## the reaction Rh(CH2CHCHCH2)(Cp)* → Rh(CH2CHCHCH)(Cp)* + H* on Rh(111) precovered with 12.7 H per nm², 1.57 nm² cell
r2SCAN+rVV10//rev-vdW-DF2 results
remark: the same calculation in rev-vdW-DF2 missed its lab check on clean surfaces' barriers; the slab's lower magnetic state isn't used; it binds differently on the clean surface
ΔE_TS relative to the clean surface (gas-phase reference for both): 1.51 eV

## single Ni adatom on Co(0001) with both in-plane lattice constants reduced by 1.5%
r2SCAN+rVV10 results
remark: this method missed its lab check on metal adatoms
adatom adsorption energy E_ads (gas-phase atom as zero, negative if bound): -3.771 eV

## O diffusion along the coincidence interface of Ir(111) with N-terminated wurtzite AlN(000-1), periodic interface cell with 4:3 surface cells, 30° between the lattices, AlN strain 1% × 1%
r2SCAN meta-GGA results
remark: this method missed its lab check; an idealized interface; metastable, as the host can rebuild around the defect
E_m(O_i) along [-101]: 0.98 eV
E_m(O_i) along [1-21]: 0.98 eV

## reaction NiCp(NO)* + H* → Ni(NO)* + CpH* on Al/Ni-terminated NiAl(110) precovered with 10.7 H per nm², lateral cell area: 0.94 nm²
optB88-vdW//rev-vdW-DF2 results
remark: the same calculation in rev-vdW-DF2 missed its lab check on clean surfaces' barriers; the layer rearranges into a higher form than its reference, and a lower one may exist; the path's real top is probably higher; the barrier may be too low, as DFT didn't follow the whole path; a lower path may have been missed; only an estimate, as no saddle converged
activation energy E_a (reference: reactants adsorbed separately): 2.01 eV

## single Mn atom adsorbed on monolayer 1T-ZrS2
r2SCAN+rVV10 results
remark: may depend on the cell and k-mesh
d_TS(ad–S), shortest, lowest-barrier hop: 2.24 angstrom
height above the topmost atom of the clean surface at the saddle point of the lowest-barrier hop: 1.06 angstrom
q_Bader at the saddle point of the easiest hop: 0.99 e
abs(μ_spin) on the adatom (Hirshfeld, easiest-hop saddle): 4.20 μB

## Ti(cyclo[CCHCHCHCHCH])(C6H6) adsorbed on Si/Ti-terminated Ti5Si3(0001)
r2SCAN+rVV10//rev-vdW-DF2 results
remark: the same calculation in rev-vdW-DF2 missed its lab check; run without spin, with rev-vdW-DF2's change with spin added; the program warned about an electronic state
formation energy w.r.t. Ti(s) + CH4(g) + H2(g): 10.36 eV

## gaseous HfCl3(OSiMe3), name: trichloro(trimethylsiloxo)hafnium
binary-encounter-Bethe (BEB) theory on G0W0 levels//ωB97X-D3(BJ) results
remark: not checked against measurements
electron-impact ionisation rate coefficient for Maxwellian electrons at kT = 2 eV: 4.3e-16 m³/s
electron-impact ionisation rate coefficient for Maxwellian electrons at kT = 3 eV: 4.5e-15 m³/s
electron-impact ionisation rate coefficient for Maxwellian electrons at kT = 5 eV: 3.4e-14 m³/s
electron-impact ionisation rate coefficient for Maxwellian electrons at kT = 10 eV: 1.9e-13 m³/s

## the gas-phase reaction Ir(iPr-amd)3 + H2O → Ir(OH)(iPr-amd)2 + HiPr-amd, iPr-amd: N,N'-diisopropylacetamidinato
transition-state theory on PBE0-D3(BJ) results
remark: not checked against measurements; the saddle lies below the separated products; the barrier from the reactants' complex may be much higher
log10 of the rate per molecule in s⁻¹ at a co-reactant partial pressure of 100 Pa and 200 °C: -7.0
log10 of the rate per molecule in s⁻¹ at a co-reactant partial pressure of 100 Pa and 300 °C: -5.3
log10 of the rate per molecule in s⁻¹ at a co-reactant partial pressure of 100 Pa and 400 °C: -4.0